Calculated properties

## Mg2Cd3S4Se (R3m)
PBEsol+D3(BJ) results
hole mass (harmonic mean over directions): 0.420 m_e

## CsSnF2Br (Cm)
DFT (PBEsol) results
hole mass (harmonic mean over directions): 0.845 m_e
shear modulus (Hill average): 4.02 GPa
Young's modulus (Hill average): 10.65 GPa
Poisson's ratio (Hill average): 0.326
longitudinal speed of sound in a polycrystal: 1.939 km/s

## BiAgRb2Cl6 (#225)
r2SCAN meta-GGA results
hole mass (harmonic mean over directions): 0.420 m_e

## SnPb6Te7 (#166)
DFT (PBEsol) results
remark: doubtful
hole mass (harmonic mean over directions): 0.095 m_e

## MnHfBa2O6 (#225)
r2SCAN meta-GGA results
remark: not the ground state; doubtful
hole mass (harmonic mean over directions): 1.230 m_e

## BeLi2SiTe4 (I-4)
DFT (PBEsol) results
hole mass (harmonic mean over directions): 0.350 m_e
shear modulus (Hill average): 13.81 GPa
Young's modulus (Hill average): 36.36 GPa
elastic constant C11: 48.78 GPa
elastic constant C12: 20.58 GPa

## Pt2IBr3 (#1)
DFT (PBEsol) results
remark: doubtful
hole mass (harmonic mean over directions): 2.411 m_e

## ZnSiAsSb (Cc)
DFT (PBEsol) results
hole mass (harmonic mean over directions): 0.111 m_e

## KAuCl2 (P63/mmc)
HISS+SOC results
remark: doubtful
hole mass (harmonic mean over directions): 3.996 m_e

## GaY2Lu2N5 (#166)
r2SCAN+D3(BJ) results
hole mass (harmonic mean over directions): 0.496 m_e

## In4GaNAs4 (I-4)
MVS results
hole mass (harmonic mean over directions): 0.181 m_e

## Po3Se2S4 (P1)
SCAN+rVV10 results
hole mass (harmonic mean over directions): 0.225 m_e